Computed values

Compound  Symmetry  System  Method  Remark  Result
Ba8Cu3Au  C2/m  -  r²SCAN  -  heat of formation -0.1 eV atom⁻¹
HfTa2Pt2S10  C2/m  +1.5% biaxial strain in the (100) plane, other dimensions held  HSE06+D3(BJ)  -  density of states within about 0.4 eV of the Fermi energy 0.238 states/eV per atom; elastic strain energy 5.328 meV per atom; average of the two in-plane principal stresses (tension taken as positive) 2.884 GPa
BeAu2SiSe4  I-42m  -  HSE06  -  maximum zone-centre phonon frequency ω_max of the modelled cell 507.5 cm-1
A15 Nb3Ge  -  -  LDA  -  density of states within about 0.2 eV of the Fermi energy 1.372 states/eV per atom
Ag2CdSiSeTe3  Cm  -  TASK  doubtful  harmonic mean of the directional hole effective masses 0.569 m0
YbNi2Si2  I4/mmm  -0.75% biaxial strain in the (100) plane  HSE06  -  density of states within about 0.2 eV of the Fermi energy 0.488 states/eV per atom; elastic strain energy 1.152 meV per atom; average of the two in-plane principal stresses (tension taken as positive) -1.714 GPa
Ni5InP  P4/mmm  -  r²SCAN  -  heat of formation -0.3 eV atom⁻¹
NbHfB2  Amm2  on the lattice of NbWB2  r²SCAN  -  λ_e-ph 0.288; electron mean free path at 300 K 12.59 nm
GdY3O4F4  Cm  -  HSE06  -  maximum spin magnetic moment on a single atom 6.933 Bohr magnetons; mixing energy relative to GdOF and YOF in the R-3m structure 1.742 meV per atom
Na2SrPbCl6  R3  -  DSH  -  calculated minimum direct band gap 6.954 eV
ScZrRhCu  F-43m  -  r²SCAN  -  density of states within about 0.2 eV of the Fermi energy 0.690 states/eV per atom; mean Fermi velocity ⟨v_F⟩ 4.272 10⁵ m/s
CrB-type YSi  Cmcm  +3% biaxial strain in the (100) plane  HSE06  -  volume 22 Å³/atom
LaCoRh  Imma  -  PBEsol  not the ground state  bulk modulus B 131 GPa
MgHgIn2F10  P-1  -  PBEsol  -  mean clamped-ion dielectric constant 2.526; long-wavelength index of refraction (isotropic average) 1.589
BaLuAgSe3  Cmcm  -  WC  -  heat of formation -1.6 eV atom⁻¹
CsRb2AuF4  Imm2  -  HSE06  -  lowest zone-centre optic mode frequency (negative when imaginary) -180.0 cm-1
LaRu2GeP  I4mm  -  optB88-vdW  -  heat of formation -0.8 eV atom⁻¹
SnSiP2  I-42d  -  vdW-DF2  -  volume 25 Å³/atom
BaIrZnIn  R3m  -  r2SCAN+rVV10  doubtful: it includes the strain energy of another functional's geometry  heat of formation -0.3 eV atom⁻¹
Mg4Sn3GeN8  P1  -  r²SCAN  -  volume 13 Å³/atom
Cd2Si3GeO10  P-1  -  PBEsol  -  bulk modulus B 152 GPa
NbW3S2Se6  P3m1  -  r2SCAN+D3(BJ)  -  lowest zone-centre optic mode frequency (negative when imaginary) 15.70 cm-1
HgZn4Se4Te  Imm2  -  r²SCAN  -  harmonic mean of the directional hole effective masses 0.230 m0
NaCa2AsO  P4/mmm  -  B3PW91  -  calculated band gap E_g 2.1 eV
La2ScAg  P4mm  -  HSE06  -  elastic stiffness coefficient c13 31.30 GPa; elastic stiffness coefficient c33 39.66 GPa; elastic stiffness coefficient c44 24.37 GPa; VRH Poisson's ratio 0.294; longitudinal sound speed in the polycrystalline material 3.149 km/s; transverse sound velocity v_t of the polycrystalline aggregate 1.701 km/s
Ti8CO  Fm-3m  -  WC  -  density of states within about 0.4 eV of the Fermi energy 1.066 states/eV per atom
TiTaAuC  R3m  -  PBEsol  -  elastic stiffness coefficient c13 148.3 GPa; elastic stiffness coefficient c33 331.9 GPa; elastic stiffness coefficient c44 59.93 GPa; direction-averaged ω_p 1.823 eV; free-carrier plasma energy in the ab plane 1.994 eV; ħω_p,c 1.420 eV
MgGa2SnN4  I-42m  -  PBEsol  without LO-TO splitting  highest-frequency Γ mode without LO–TO splitting 648 cm-1
AuCu5  P-62m  on the lattice of AuZn5  PBEsol  without LO-TO splitting  highest-frequency Γ mode without LO–TO splitting 161 cm-1
Al4Ge  I4/m  -  LDA  without LO-TO splitting  highest-frequency Γ mode without LO–TO splitting 283 cm-1
TiAg  Pmma  +2.4% biaxial strain in the (010) plane, other dimensions held  LDA+SOC  -  magnetic moment 0.3 μB per atom
Sr2K2NiO2Te2  I4/mmm  -  rev-vdW-DF2+SOC  not the ground state  magnetic moment 0.1 μB per atom